{"formula": "SrAuCuGe2", "sg": "I-4m2", "case": "+0.75% biaxial strain in the (001) plane", "xc": "HSE06", "DOS within ~0.2 eV of E_F [states/eV per atom]": 0.275, "E_strain [meV per atom]": 0.828, "average of the two in-plane principal stresses (tension taken as positive) [GPa]": 0.894}
{"formula": "titanite-type CaGe2O5", "sg": "C2/c", "case": "ε_biax = -2% in the (001) plane", "xc": "rigid-ion Morse (force field)", "E_strain [meV per atom]": 7.905, "average of the two in-plane principal stresses (tension taken as positive) [GPa]": -5.551}
{"formula": "Au1 Ca2 In1", "sg": "P4/mmm", "xc": "r2SCAN", "ΔE_f [eV/atom]": -0.7}
{"formula": "O2 Sr1 Zn1", "sg": "R-3m", "case": "ε_biax = -1% in the (10-10) plane", "xc": "r2SCAN+D4", "ε(0)": 6}
{"formula": "Hf3 S3 Se2 Te1", "sg": "P3m1", "case": "ε_biax = +1.5% in the (0001) plane", "xc": "r2SCAN+D3(BJ)", "remark": "without LO-TO splitting", "highest-frequency Γ mode without LO–TO splitting [cm-1]": 308}
{"formula": "B1 Co1", "sg": "Pnma", "case": "ε_biax = -3% in the (010) plane", "xc": "HSE06", "DOS within ~0.2 eV of E_F [states/eV per atom]": 0.036, "E_strain [meV per atom]": 25.56, "average of the two in-plane principal stresses (tension taken as positive) [GPa]": -19.19}
{"formula": "Al6P5As", "sg": "P-4m2", "case": "-0.8% uniaxial strain along [001]", "xc": "HSE06", "theoretical E_gap [eV]": 2.2}
{"formula": "La2 N1 Ni2 O3", "sg": "Fmmm", "xc": "PBEsol", "volume per atom [Å^3/atom]": 13}
{"formula": "Mg2ZnO3", "sg": "Immm", "case": "+2.4% shear strain between [010] and [100]", "xc": "PBEsol", "E_strain [meV per atom]": 2.114, "shear stress component [GPa]": 2.966}
{"formula": "Hf1 N2 Zn1", "sg": "P3m1", "case": "uniaxial strain ∥ [0001]: +3%", "xc": "PBEsol", "E_strain [meV per atom]": 10.41, "σ_uniaxial (tensile > 0) [GPa]": 9.843}
{"formula": "Al3 Cr1", "sg": "I4/mmm", "xc": "HSE06", "remark": "not the ground state; doubtful", "volume per atom [Å^3/atom]": 15}
{"formula": "LiGaSTe", "sg": "Cc", "xc": "SevenNet-l3i5 (machine-learned potential)", "volume per atom [Å^3/atom]": 26}